Simulation summary

Crystal & Symmetry & System & Functional & Remark & Result \\
\hline
Co & #194 & freestanding 1.19-nm-thick (0001)-oriented thin film, 6 atomic planes, ordered array of 9.6 F adatoms per nm² on the upper surface, at 300 K, current flow in the [1-100] direction & DFT-PBEsol & not checked against measurements; for the clean film: a lower magnetic state may have been missed & ratio to the clean film's ballistic conductance (along the same crystal direction) 0.869 \\
MgO & Fm-3m & Rh on Mg's site, in its lowest form at each charge & DFT-HSE06 & not checked against measurements & change in formation energy at a hydrostatic volume change of -1.5% (charge +1, Fermi level at the valence band top) 12 meV; change in formation energy at a hydrostatic volume change of +1.5% (charge +1, Fermi level at the valence band top) -9 meV; change in formation energy at -2% biaxial strain in the (001) plane in the most favourable orientation (charge +1, Fermi level at the valence band top) 86 meV; change in formation energy at +2% biaxial strain in the (001) plane in the most favourable orientation (charge +1, Fermi level at the valence band top) 21 meV; change in formation energy at -1% strain under uniaxial stress along [110] in the most favourable orientation (charge +1, Fermi level at the valence band top) 37 meV; change in formation energy at +1% strain under uniaxial stress along [110] in the most favourable orientation (charge +1, Fermi level at the valence band top) 41 meV \\
β-Ga2O3(010), hydroxylated, terminal OH 5.8 nm⁻², bridging OH 5.8 nm⁻² & - & reaction O-H* + AlCl3 → O-AlCl2* + HCl (first ligand exchange), 1.37 nm² supercell & r2SCAN+rVV10 & - & zero-point correction to the adsorption energy before reaction 0.04 eV; zero-point correction to the reaction energy (from the separated reactants to the separated products) -0.12 eV \\
elementary step Rh(CH2CHCH2)(CO)2(ads) → Rh(CO)2(ads) + CH2CHCH2(ads) on MnP-structured RhSi(011) (cell axes b < a < c) terminated by Si, at Si precoverage of 12.6 nm⁻² & - & supercell area of 1.58 nm² & optB88-vdW//rev-vdW-DF2 & the same calculation in rev-vdW-DF2 missed its lab check on clean surfaces' barriers; the search may have missed a lower arrangement of the layer & energy of the transition state relative to the gas-phase reactant -1.76 eV; energy of the transition state less that on the clean surface, both relative to the gas 0.91 eV \\
a-Ga-Zn-O (cation ratio Ga:Zn = 1:2) & - & O atom (bonded to 4 Zn; 3.20 Å from the defect) at interstitial H (charge -1; as H on metal; nearest metals Zn at 1.6 Å, Zn at 1.7 Å, Ga at 2.7 Å, Zn at 3.0 Å and Ga at 3.5 Å) & HSE06 on r2SCAN geometries & such values missed their lab check; a learned potential made the glass; usually not the lowest form at this charge; includes a lasting rearrangement of the glass & quadrupole coupling C_Q of ¹⁷O -1.08 MHz \\
baddeleyite-type HfO2 & - & niobium–lanthanum defect pair (Nb_Hf–La_Hf), charge -1, spin 1/2, about C1 symmetry, nucleus: Hf with 7 O at 2.05 to 2.23 Å, 3.38 Å from the atom with the most spin & DFT-HSE06 & hardly checked against measurements for such a metal; the isotropic part lacks core polarization & isotropic ¹⁷⁷Hf hyperfine coupling a 17.3 MHz; axial ¹⁷⁷Hf hyperfine coupling b (A∥ = a + 2b) 0.39 MHz \\
α-cristobalite SiO2(101) with 4.9 single silanols per nm² & - & gain peak (mostly the O-H stretch of weakly hydrogen-bonded OH bonded to Si; the lower in wavenumber of 2 such) in the infrared difference spectrum (after less before, reacting groups only, field normal to the surface, 20 cm-1 line width) of the step Sn-O-H* + HfCl4 → Sn-O-HfCl3* + HCl (earlier: SnCl4 binds at O-H and loses Cl as HCl, then H2O replaces the grafted group's Cl with OH, releasing HCl (three times)), 1.6 nm² cell & r2SCAN+rVV10 & not checked against measurements; the product may have lower forms & infrared intensity gained (per cell, as that of one line of the same height) 170 km/mol \\
vitreous Hf2Si2O5N2 & - & one He atom, at one cell's bottleneck, in a ring of 1 Hf, 5 Si, 4 N and 2 O atoms, centred 1.98 Å from the nearest atom of the undisturbed glass, closest contact He to O 2.17 Å & r2SCAN+rVV10 & a learned potential made the glass & length of the hop over the barrier 3.3 Å; largest net move of an atom of the glass in the hop over the barrier 0.1 Å; barrier of that single hop from its shallower side (at coarser settings) 0.28 eV; barrier of that single hop from its deeper side (at coarser settings) 0.46 eV \\
V_Al near the interface of coherently strained Al0.5Ga0.5N on GaN(0001) & - & in Al0.5Ga0.5N, 4.1 Å from interface 1 (GaN (0001), Ga face, against Al0.5Ga0.5N), 4 N first neighbours & TASK & one site in one model; the same calculation in HSE06 missed its lab check & transition level above valence band of GaN (0/-1) 0.89 eV; transition level above valence band of GaN (-1/-2) 1.34 eV; transition level above valence band of GaN (-2/-3) 1.62 eV \\
elementary step Zn(C2H5)(acac)* → Zn(C2H5)* + acac* over the Pt(111) slab & - & acac: acetylacetonate & harmonic transition-state theory on r2SCAN+rVV10//rev-vdW-DF2 & the same calculation in rev-vdW-DF2 missed its lab check on barriers & log10 of the backward rate constant in s⁻¹ (300 °C, per site at unit coverages) 11.9; log10 of the reaction probability per collision from the gas (300 °C) 0.0 \\
amorphous InGaZnO4 of low density (5.53 g/cm³) & - & 11 O atoms (those within 4 Å of the defect) at an O vacancy (charge 0; the missing O was bonded to 2 In and 2 Ga; nearest metals Ga at 1.8 Å, In at 1.9 Å, Ga at 2.4 Å, In at 2.6 Å and Ga at 3.4 Å) & DFT-r2SCAN & not checked against measurements; a learned potential made the glass & mean initial-state O 1s binding-energy shift (relative to the same atoms without the defect) -0.03 eV \\
gaseous WF3Cl & - & name: chlorotrifluorotungsten & G0W0@ωB97X-D3(BJ)//ωB97X-D3(BJ) & not checked against measurements; a ground state's spin is unsure & binding energy of occupied level 1 (counted from the highest, with levels of like energy grouped) 9.1 eV; binding energy of occupied level 2 (counted from the highest, with levels of like energy grouped) 13.0 eV; binding energy of occupied level 3 (counted from the highest, with levels of like energy grouped) 13.3 eV; binding energy of occupied level 4 (counted from the highest, with levels of like energy grouped) 14.3 eV; binding energy of occupied level 5 (counted from the highest, with levels of like energy grouped) 15.4 eV; binding energy of occupied level 6 (counted from the highest, with levels of like energy grouped) 16.1 eV \\
Ta & #229 & Zn dissolved & PBEsol on r2SCAN geometries & the same calculation in r2SCAN missed its lab check & equilibrium activation energy of diffusion as an interstitial, from its most stable site 3.86 eV \\
second transition state in the aqueous cleavage of the Zn-O bond of Zn(OH)(H2O)2-OSn(OH)3 (a cluster model of an oxide of In, Ga, Zn or Sn, such as IGZO or ITO) by HCl & - & 3 further explicit waters, etchant at 1 mol/L, its parts already together, a path on which the metal first binds the new group; at this point: Zn-O breaks & B3LYP-D4/C-PCM & - & Zn-O distance (bond to the leaving group) 2.568 Å; magnitude of the imaginary frequency 76 cm-1 \\
Si & Fd-3m & Pd on Si's site at the Lomer edge dislocation, Burgers vector 1/2⟨110⟩, line along ⟨110⟩, glide plane (001), core structure: 5/7 ring, one defect per 15.4 Å of line & DFT-r2SCAN & not checked against measurements; the crystal between the cell's cores is strongly sheared & transition level above the bulk valence band (+1/0, in the bulk) 0.24 eV; transition level above the bulk valence band (0/-1, in the bulk) 0.66 eV \\
β-SiC & - & vanadium-for-carbon substitution, charge state +1, 2 unpaired electrons, off-site V resembling a vacancy-interstitial pair, free-carrier scattering neglected & PBEsol (partly with r2SCAN force constants) + T-matrix and Boltzmann transport & the same calculation in r2SCAN missed its lab check on dopants that give free carriers; the defect's scattering is probably a little low; leaves out scattering by the defect's spin or reorientation; may not be converged in the phonon mesh; rough, as it's largely extrapolated to long waves; sensitive to a small gap between the defect's levels & lattice thermal conductivity at 300 K (1e21 defects/cm³) 48.6 W/(m K) \\